Computed values

Formula & Space group & Case & Theory & Remark & Result \\
\hline
TiTa2NbCo8 & Pmm2 & neutral Ti-on-Co antisite (site 4 of 4), 24-atom cell & r2SCAN+rVV10 & doubtful & DOS near E$_{F}$ (about ±0.4 eV) 1.097 states/eV per atom; DOS spin polarization near E$_{F}$ -3.54 %; M$_{tot}$ per cell 20.12 μ_B; highest spin magnetic moment among all atomic sites 1.578 μ_B \\
CrRh & P4/mmm & - & HSE03 & - & DOS near E$_{F}$ (about ±0.4 eV) 0.613 states/eV per atom \\
Ru3GeSi2 & P4/mmm & neutral Ru vacancy (14-fold site), 24-atom cell & revTPSS & - & DOS near E$_{F}$ (about ±0.4 eV) 0.275 states/eV per atom \\
dhcp aluminum & - & neutral single vacancy (site 2 of 2), simulation box of 36 atoms & GGA-PBEsol & doubtful & DOS near E$_{F}$ (about ±0.4 eV) 0.380 states/eV per atom \\
NbAu2 & P6/mmm & Ge substituting for Au, 1 in 18 & r²SCAN & - & DOS near E$_{F}$ (about ±0.4 eV) 0.534 states/eV per atom \\
Z phase (NbCrN) & - & neutral N monovacancy, simulation box of 24 atoms & BLYP & - & DOS near E$_{F}$ (about ±0.4 eV) 0.484 states/eV per atom \\
La2Ni4AlP3 & P-4m2 & - & MS-B86bl & - & DOS near E$_{F}$ (about ±0.4 eV) 0.548 states/eV per atom \\
TaRuRh$_{2}$ & P4/mmm & neutral Ru antisite on the Ta site, simulation box of 32 atoms & r2SCAN+SOC & - & DOS near E$_{F}$ (about ±0.4 eV) 0.749 states/eV per atom \\
Y6GaTe5 & C2/m & - & MS1 & - & DOS near E$_{F}$ (about ±0.4 eV) 0.422 states/eV per atom \\
W5MoIr5Cu & Pm & V substituting for W (site 5 of 5), 1 in 10 & DFT-LDA & - & DOS near E$_{F}$ (about ±0.4 eV) 0.638 states/eV per atom \\
WC-type hafnium monosulfide & - & - & r2SCAN+rVV10 & - & DOS near E$_{F}$ (about ±0.4 eV) 0.085 states/eV per atom \\
ZrSc$_{3}$N$_{4}$ & Pm-3m & neutral Zr monovacancy, simulation box of 32 atoms & r²SCAN & - & DOS near E$_{F}$ (about ±0.4 eV) 0.019 states/eV per atom \\
BaAu$_{3}$Si & P2$_{1}$/m & Sn-for-Si substitution, site fraction 1/6 & rev-vdW-DF2 & - & DOS near E$_{F}$ (about ±0.4 eV) 0.364 states/eV per atom \\
MgZrRhZn & F-43m & neutral Zn monovacancy, simulation box of 32 atoms & r²SCAN & - & DOS near E$_{F}$ (about ±0.4 eV) 0.653 states/eV per atom \\
L12 Pt$_{3}$Sn & - & Au-for-Pt substitution, doped with 8.33% gold & WC & - & DOS near E$_{F}$ (about ±0.4 eV) 0.323 states/eV per atom \\
NiSi2 & Fm-3m & Cu substituting for Si, 1 in 32 & GGA-PBEsol & doubtful & DOS near E$_{F}$ (about ±0.4 eV) 0.287 states/eV per atom \\
Zr$_{3}$Co$_{2}$Zn & P4/mmm & - & TM & - & DOS near E$_{F}$ (about ±0.4 eV) 0.957 states/eV per atom \\
MgLa$_{2}$NbO$_{6}$ & R-3 & - & HSE & - & DOS near E$_{F}$ (about ±0.4 eV) 0.244 states/eV per atom \\
Ti$_{3}$FeAl$_{3}$Si$_{2}$ & P31m & As-for-Si substitution, site fraction 1/6 & r²SCAN & - & DOS near E$_{F}$ (about ±0.4 eV) 0.715 states/eV per atom \\
Ta$_{3}$Nb$_{2}$Au & P4/mmm & - & mTASK & - & DOS near E$_{F}$ (about ±0.4 eV) 0.849 states/eV per atom \\
W$_{2}$CoRuCu$_{3}$Ni & C2/m & - & r²SCAN & - & DOS near E$_{F}$ (about ±0.4 eV) 0.801 states/eV per atom; DOS spin polarization near E$_{F}$ 9.48 %; modulus of rigidity (Hill average) 72.74 GPa; Young's modulus E in the Hill approximation 197.6 GPa; highest spin magnetic moment among all atomic sites 1.731 μ_B; Poisson's ratio (Voigt–Reuss–Hill average) 0.358 \\
MnMoP$_{2}$ & P6$_{3}$/mmc & neutral Mn antisite on the P site, simulation box of 32 atoms & HSE & - & DOS near E$_{F}$ (about ±0.4 eV) 0.323 states/eV per atom; DOS spin polarization near E$_{F}$ -37.08 %; highest spin magnetic moment among all atomic sites 3.520 μ_B \\
Pt$_{3}$Al & Pm-3m & Si-for-Pt substitution, doped with 8.33% silicon & DFT-LDA & - & DOS near E$_{F}$ (about ±0.4 eV) 0.252 states/eV per atom \\
BaSrNi$_{2}$Pb$_{6}$ & Amm2 & - & DFT-LDA & - & DOS near E$_{F}$ (about ±0.4 eV) 0.460 states/eV per atom \\